Task: estimate the r²SCAN+rVV10 result for Tl2GeTe5 (space group P4/mbm).
Answer: minimum Ge–Te interatomic distance 2.60 Å, minimum Te–Te interatomic distance 2.93 Å and minimum Tl–Te interatomic distance 3.40 Å

Task: estimate the r2SCAN result for Rb₃InH₆ (space group Cmc2₁).
Answer: minimum In–H interatomic distance 1.76 Å and minimum Rb–H interatomic distance 2.81 Å

Task: estimate the r2SCAN result for NiPtAu (space group I4mm).
Answer: minimum Ni–Pt interatomic distance 2.57 Å and minimum Ni–Au interatomic distance 2.69 Å

Task: estimate the r²SCAN+U result for Np₂O₂Br₅ (space group C2/m).
Answer: minimum Np–O interatomic distance 2.04 Å and minimum Np–Br interatomic distance 2.91 Å